First-principles data

gallium on the silicon site near the interface of Si3N4 on polar-face Al0.25Ga0.75N, 4.0 Å into the amorphous Si3N4 from interface 1, the metal face, (0001), of Al0.25Ga0.75N against Si3N4, at a site bonded to 4 N
functional: HSE06
remark: one site in one model; this method missed its lab check
isotropic N-14 hyperfine coupling constant of the atom with the largest spin density, charge state 0: 25.2 MHz

gaseous SnCl4(NCMe), name: (acetonitrile)tetrachlorotin
functional: binary-encounter-Bethe (BEB) theory on G0W0 levels//ωB97X-D3(BJ)
remark: this method missed its lab check
peak total electron-impact ionisation cross-section: 23.7 Å²

zinc-blende GaAs (F-43m), Ta on Ga's site, charge 0, spin 1, about Td symmetry, nucleus: Ga with 4 As at 2.45 to 2.46 Å, 4.04 Å from the atom with the most spin, mean of 12 alike
functional: HSE06
net unpaired spin inside the atomic Voronoi polyhedron: 0.020 electrons
s-projected spin magnetization within the atom's PAW sphere: 0.009 electrons
spin-up minus spin-down p occupation in the atom's PAW sphere: 0.011 electrons

splitting of surface-bound AlH(CH3)2 into surface-bound Al(CH3)2 and H on the Al/Rh-terminated (110) face of RhAl already carrying 5.9 adsorbed chlorine atoms per square nanometer, 1.01 nm² cell
functional: optB88-vdW//rev-vdW-DF2
remark: the same calculation in rev-vdW-DF2 missed its lab check on clean surfaces' barriers; a bond is so stretched that an adsorbate may be little more than its pieces; the layer rearranges into a higher form than its reference, and a lower one may exist; it may split as it lands
energy barrier for the surface reaction from the adsorbed initial state: 0.06 eV

amorphous SiO2 grafted with 4.1 Si-CH3 per nm², recoil ejection of Si(CH3) from the surface, kick along the outward normal to the group Si(CH3) as a whole, which has 3 Si-O bonds to the surface and whose Si lies 2.25 Å below the highest atom, 1.45 nm² cell at 0 K
functional: r2SCAN
remark: not checked against measurements; a learned potential made the glass
ΔE for removal of neutral Si(CH3) to infinity (all atoms frozen): 15.37 eV

isolated Mn adatom at the A-type step (square microfacet) of Pt(111)
functional: r2SCAN+rVV10
remark: this method missed its lab check on barriers; the slab's magnetism may be an artefact
upper-terrace surface diffusion activation energy, hop mechanism: 0.162 eV
activation energy for adatom hopping along the foot of the step: 0.548 eV
step-descent barrier by hopping, from the upper step edge: 0.371 eV
additional step-edge barrier for hopping down, taken as descent saddle energy minus terrace saddle energy: 0.266 eV
activation energy for step descent via the exchange mechanism, starting at the upper edge: 0.483 eV
ΔE_ES for the exchange mechanism, E_TS(descent) − E_TS(terrace): 0.378 eV

zinc-blende AlAs (F-43m), B migration by the interstitial mechanism, path: the lowest for long-range travel, charge -1
functional: PBEsol
remark: a rival form or path lies close; not checked against measurements
ΔV_m (> 0 if the migration barrier rises under compression): -6.7 Å^3
strain derivative of the migration barrier for biaxial strain in the (001) plane (tensile positive), minimum over orientations: -31 meV/%
dE_m/dε for in-plane biaxial strain, (001) plane (ε > 0 in tension, max. over orientations): 96 meV/%
min. dE_m/dε over orientations (uniaxial stress ∥ [110], tensile ε > 0): -113 meV/%
maximum strain derivative of the migration barrier over orientations, uniaxial stress along [110] (tensile strain positive): 82 meV/%

amorphous indium gallium zinc oxide with an atomic ratio of In:Ga:Zn = 1:1:2, O atom (of a hydroxyl; neighbours In at 2.18 Å (which has 6 O), In at 2.19 Å (6 O); H at 0.967 Å; 0.97 Å from the defect) at an O vacancy holding two H (charge +2; as one H on metal and a hydroxyl; the missing O was bonded to 1 Ga and 2 Zn; nearest metals Ga at 1.9 Å, Zn at 2.0 Å, Zn at 2.5 Å, Ga at 3.3 Å and Zn at 3.4 Å)
functional: HSE06 ΔSCF on r2SCAN geometries
remark: a learned potential made the glass; without the cell's charged background, about 0.2 eV higher per unit of positive charge
ΔE_B(O 1s) with respect to the pristine-film O average: 1.16 eV

reaction Ru(acac)2(CO)2* + O* → Ru(acac)2(CO)* + CO2* on Ru(0001) precovered with 7.5 O per nm², 1.59 nm² cell, acac: acetylacetonate
functional: RPBE//rev-vdW-DF2
remark: only an estimate, as no saddle converged; the clean surface's cell may differ in width; the clean surface's value is doubtful
change in transition-state energy from the clean surface, with both energies relative to the gas: 2.65 eV

amorphous indium gallium zinc oxide with an atomic ratio of In:Ga:Zn = 2:3:1, O atom (neighbours Ga at 1.83 Å (which has 4 O), Ga at 1.91 Å (5 O), Zn at 1.91 Å (4 O); 1.79 Å from the defect) at an O vacancy (charge +2; the missing O was bonded to 1 In, 1 Ga and 1 Zn; nearest metals Zn at 1.7 Å, Ga at 1.9 Å, In at 2.3 Å, Ga at 3.5 Å and Ga at 3.8 Å)
functional: r2SCAN with a full core hole
remark: such values missed their lab check; a learned potential made the glass
O K-edge absorption onset shift relative to the same atom without the defect: 0.67 eV
defect-induced shift of the same atom's O K-edge absorption centroid: 0.18 eV

diffusion of the pair of substitutional Cu and a vacancy on Ru sites along the Σ9 (221)[1-10] symmetric tilt grain boundary in CsCl-type RuAl
functional: RPBE
remark: not checked against measurements
defect segregation energy, E_seg, from the RuAl bulk to the boundary (negative for attraction): -0.75 eV

rock-salt MgO with 1 Sc for Mg and 1 N for O in 16 formula units, lowest arrangement found, stress-free, space group I4mm
functional: r2SCAN+rVV10
remark: not checked against measurements
average distance from Mg to its bonded neighbors: 2.108 angstrom
d_min of Mg bonds: 2.076 angstrom
Mg-site ECoN: 6
largest deviation of Mg from its ideal lattice site: 0.03 angstrom
average distance from Sc to its bonded neighbors: 2.116 angstrom
d_min of Sc bonds: 2.006 angstrom

Ti substituting for Si at the coincidence interface of Si-terminated CoSi2(111) with Ti(0001), one solute atom per 0.86 nm², matched at 7:12 surface cells, rotated by 10.9°, Ti strained by -2.2% and -2.2%
functional: r2SCAN
remark: not checked against measurements; an idealized interface, with no sites tried inside the Ti; the partner has distorted; the fracture surfaces are metastable; the host has moments that may be an artifact; the interface was relaxed in a higher electronic state; the conductor would break within itself first
E_seg^FS, substitutional solute from bulk CoSi2 to the CoSi2 fracture surface (negative = bound): -0.27 eV

Si1 Ti1 (No. 62), random substitution of silicon by nitrogen, 6.2 per 100 lattice sites, or 12% of the Si sites
functional: PBEsol
remark: many defects may have changed form on relaxing
root-mean-square displacement of atoms from their ideal lattice positions: 0.28 angstrom
largest eigenvalue of the strain tensor relative to the volume-matched perfect crystal, in any cell, accurate to within 2 points: 2.5 %

aqueous conversion of [Te(PO4)(OH)5]²⁻ (octahedral, singlet, ligand bound by 1 phosphoryl O) to [TeO(HPO4)(OH)4]²⁻ (octahedral, singlet, ligand bound by 1 phosphoryl O, protonated at phosphoryl O), balanced by liquid water; ligand, in any protonation state: phosphate
functional: r2SCAN-D4/SMD//B3LYP-D4 with no outer waters
remark: not checked against measurements
ΔG° at 25 °C: -6.3 kJ mol⁻¹

zinc-blende InP (F-43m), Mg on In's site next to Si on In's site, charge 0, atom: Mg with 4 P at 2.49 to 2.58 Å, part of the defect
functional: PBEsol ΔSCF on r2SCAN geometries
remark: such values missed their lab check, which had only other elements; one k-point can split like atoms by about 0.3 eV; the frozen core may make Mg's shifts 10 to 20% too large
Mg 2p binding energy minus that of magnesium substituting for indium in charge state -1: 0.37 eV